Simulation summary

The (110) surface of Zr2NbBi (P4/mmm) (7.8 Å film) was studied in AM05 (remark: doubtful: it includes the strain energy of another functional's geometry), where its surface energy equals 1.4 J m⁻².

Within r²SCAN, a (11-20)-oriented ordered ZnW0.5Mo0.5N2 surface (P-6m2, No. 187) (film 5.8 angstroms in thickness) is found to have a surface energy of 2.6 J m⁻².

a (100)-oriented CaPd2SiP surface (I4mm, No. 107) (film 4.1 angstroms in thickness) was studied in HSE (remark: doubtful: it includes the strain energy of another functional's geometry), where its surface energy equals 1.1 J m⁻².

Within r2SCAN+D4, a (010)-oriented Ba2AuN2 surface (C2/c, No. 15) (film 4.3 angstroms in thickness) is found to have a surface energy of 0.6 J m⁻².

Within PBEsol+SOC, the (010) surface of GdTaO4 (P2/c) (10.9 Å film) is found to have a surface energy of 0.7 J m⁻².

Within r2SCAN+SOC, a (10-10)-oriented Ba5Ca surface (P-62m, No. 189) (film 6.4 angstroms in thickness) (remark: doubtful: the cells may differ in a second way, such as a distortion that only some of them made, so their differences needn't come from the stated change) is found to have a surface energy of 0.3 J m⁻².

a (100)-oriented GdIr2Si2 surface (I4/mmm, No. 139) (film 4.0 angstroms in thickness) was studied in SevenNet-0 (machine-learned potential) (remark: not the ground state), where its surface energy equals 1.4 J m⁻².

a (110)-oriented Ti4Ta2C5 surface (C2/m, No. 12) (film 8.8 angstroms in thickness) was studied in AM05 (remark: doubtful: it includes the strain energy of another functional's geometry), where its surface energy equals 3.3 J m⁻².

Within HSE, a (001)-oriented Mn2Fe surface (C2/m, No. 12) (film 11.2 angstroms in thickness) (remark: doubtful: it includes the strain energy of another functional's geometry) is found to have a surface energy of 3.4 J m⁻².

a (100)-oriented Mg2Si surface (P4/nmm, No. 129) (film 8.3 angstroms in thickness) was studied in r2SCAN+rVV10 (remark: doubtful: it includes the strain energy of another functional's geometry), where its surface energy equals 0.9 J m⁻².

Within SOGGA, a (100)-oriented YTiIr2Al surface (I-4m2, No. 119) (film 6.0 angstroms in thickness) is found to have a surface energy of 1.9 J m⁻².

Within GGA-PBEsol, a (0001)-oriented TaPd3 surface (P63/mmc, No. 194) (film 11.5 angstroms in thickness) is found to have a surface energy of 2.0 J m⁻².

a (110)-oriented Fe5CoNi4 surface (P4/m, No. 83) (film 7.9 angstroms in thickness) was studied in r2SCAN+rVV10 (remark: doubtful: it includes the strain energy of another functional's geometry), where its surface energy equals 3.0 J m⁻².

Within r²SCAN, the (100) surface of CuIn2AsS2 (I-4m2) (10.2 Å film) is found to have a surface energy of 0.6 J m⁻².

a (001)-oriented PtS2 surface (Fd-3m, No. 227) (film 7.5 angstroms in thickness) was studied in HSE (remark: doubtful: it includes the strain energy of another functional's geometry), where its surface energy equals 0.9 J m⁻².

a (010)-oriented Ca3Sc2HfAs6 surface (C2/m, No. 12) (film 17.7 angstroms in thickness) was studied in LDA (remark: doubtful: it includes the strain energy of another functional's geometry), where its surface energy equals 1.1 J m⁻².

a (110)-oriented LaOH surface (F-43m, No. 216) (film 7.9 angstroms in thickness) was studied in r2SCAN+rVV10, where its surface energy equals 1.0 J m⁻².

The (110) surface of LaAgInGa (F-43m) (7.5 Å film) was studied in WC (remark: doubtful: it includes the strain energy of another functional's geometry), where its surface energy equals 0.9 J m⁻².

The (100) surface of beta-ZrSi (Cmcm) (5.6 Å film) was studied in GGA-PBEsol, where its surface energy equals 2.5 J m⁻².

Within HSE, a (010)-oriented Au2GaTe3 surface (Cc, No. 9) (film 13.1 angstroms in thickness) (remark: doubtful: it includes the strain energy of another functional's geometry) is found to have a surface energy of 0.3 J m⁻².

Within r2SCAN+SOC, the (101) surface of PdAgSn4 (P4/mmm) (11.4 Å film) (remark: doubtful: it includes the strain energy of another functional's geometry) is found to have a surface energy of 0.5 J m⁻².

The (010) surface of SrCa5S6 (C2/m) (12.1 Å film) was studied in r²SCAN, where its surface energy equals 1.1 J m⁻².

Within r2SCAN+rVV10, a (010)-oriented Sc2NO surface (C2/c, No. 15) (film 12.5 angstroms in thickness) is found to have a surface energy of 2.8 J m⁻².

a (110)-oriented CsBr2 surface (I4/mmm, No. 139) (film 10.3 angstroms in thickness) was studied in WC, where its surface energy equals 0.1 J m⁻².